compound, symmetry, system, functional, remark, result
rubidium silver cobalt chloride Rb2AgCoCl6, Fm-3m, "cobalt-site tin, substitution level 1/4", r2SCAN, -, net spin moment of the cell 7 μB; largest spin moment on one atom 2.461 μB
InClBr2, P1, "chlorine-site selenium (site 2 of 2), substitution level 1/8", r2SCAN+D4, -, net spin moment of the cell 1 μB; largest spin moment on one atom 0.679 μB
Hf2PtS4Se2, P3m1, "neutral S vacancy (site 4 of 4), 36-atom cell", optB88-vdW, "doubtful: the moment doesn't fit the electron count, so bands are partly filled on this k-mesh", net spin moment of the cell 1.125 μB; largest spin moment on one atom 0.140 μB
C40 chromium disilicide, -, "neutral silicon-site vacancy, 27-atom host supercell", PBEsol, "doubtful: the moment doesn't fit the electron count, so bands are partly filled on this k-mesh", net spin moment of the cell 1.544 μB; largest spin moment on one atom 0.486 μB
GeSi5C5Sn, P3, "B substituting for C (site 2 of 3), 1 in 30", r2SCAN+D3(BJ)-ATM, "doubtful: the moment doesn't fit the electron count, so bands are partly filled on this k-mesh", net spin moment of the cell 0.555 μB; largest spin moment on one atom 0.084 μB
barium aluminum bismuth oxide Ba2AlBiO6, Fm-3m, "bismuth-site iridium, substitution level 1/4", BEEF-vdW, "doubtful: the moment doesn't fit the electron count, so bands are partly filled on this k-mesh", net spin moment of the cell 2.515 μB; largest spin moment on one atom 1.253 μB
strontium plutonium oxide SrPuO4, R-3m, "oxygen-site nitrogen (4-fold site), substitution level 1/16", HSE06, -, net spin moment of the cell 7 μB
CdI2-type silicon disulfide, -, "silicon-site iridium, substitution level 1/9", r2SCAN+D3(BJ), -, net spin moment of the cell 1 μB; largest spin moment on one atom 0.362 μB